DFT results

PBEsol gives Li2MnF6 (P-31c) a magnetic moment per atom of 0.33 Bohr magnetons per atom.
LDA predicts that Pd2Co3 (R-3m) (-0.8% biaxial strain in the (001) plane) has a magnetic moment per atom of 1.16 Bohr magnetons per atom.
PBE gives AsFeO3 (R3m) (+4.5% shear strain between [1-100] and [0001]) a magnetic moment per atom of 0.00 Bohr magnetons per atom.
PBEsol predicts that Gd₂O₂Se (P3̄m1, #164) has a magnetic moment per atom of 2.80 Bohr magnetons per atom.